compound, space group, method, bulk modulus B_0 [GPa]
Al₄Ga₅Mn₄Si₂, "P1̄, No. 2", r²SCAN, 81